LiBaAs in P-6m2, interstitial Li / DD-RSH-CAM (remark: further charges may be stable) / (+/0) level relative to the valence band maximum: 1.00 eV / donor ionization energy (+/0): 0.34 eV
Ga<sub>5</sub>MnTi in P4/mmm, #123 / r2SCAN with spin–orbit coupling / orbital moment per Mn atom (M ∥ c): 0.010 μ_B / manganese orbital moment m<sub>orb</sub> for S ∥ a: 0.022 μ_B